Au2IrMn2 in #139 / DFT-r2SCAN / ρ_calc 14.92 g/cm^3 / ΔE vs. competing phases 18 meV atom⁻¹ / cohesive energy (E_coh) 4.44 eV atom⁻¹ / DOS at the Fermi level 0.30 per eV per atom
B1 LaN / DFT-PBE / ρ_calc 6.78 g/cm^3 / ΔE vs. competing phases 12 meV atom⁻¹ / cohesive energy (E_coh) 6.03 eV atom⁻¹ / DOS at the Fermi level 0.04 per eV per atom [measured: density = 6.73 g/cm³ (cubic, 298 K), cohesive energy = 289 kcal/mol (six-coordinate structure)]
Ca4Fe2Ti2O11 in Cc / r²SCAN+U / cell volume per atom 11.9 Å3/atom
TlI in Cmcm / DFT-PBE / magnetic moment 0.00 μB/atom
BAsO3 in #161 / r²SCAN+D4 / formation energy per atom -1.85 eV atom⁻¹
GaTl2NaF6 in #225 / DFT-HSE06 / magnetic moment 0.00 μB/atom
NaSiH3 in Cm / DFT-r2SCAN / calculated band gap Eg 2.94 eV
NiSiS in #29 / r²SCAN+rVV10 / ρ_calc 4.75 g/cm^3 / ΔE vs. competing phases 152 meV atom⁻¹ / cohesive energy (E_coh) 4.76 eV atom⁻¹
PbSe in #63 / r²SCAN+rVV10 / exfoliation energy per unit area 28.9 meV Å⁻² / exfoliation energy per unit area without the van der Waals term 12.4 meV Å⁻²
Nb3Cr2Na5O10 in #160 / DFT-r2SCAN / formation energy per atom -2.38 eV atom⁻¹
WLi2S4 in #112 / TASK / calculated offset of the lowest direct gap above the band gap from the TASK meta-GGA 0.25 eV
NaPH2 in #82 / DFT-HSE06 / calculated band gap Eg 3.40 eV
V2LiI6 in #43 / r²SCAN+rVV10 / formation energy per atom -0.90 eV atom⁻¹
TcO(SO4)·H2O in #2 / DFT-r2SCAN / ρ_calc 3.37 g/cm^3 / ΔE vs. competing phases 15 meV atom⁻¹ / cohesive energy (E_coh) 4.41 eV atom⁻¹
Li6AsTeI in Cmcm / DFT-HSE06 / calculated smallest direct band-gap energy Eg,dir 2.57 eV
Al3BeSc3Si2 in #189 / DFT-r2SCAN / cell volume per atom 16.4 Å3/atom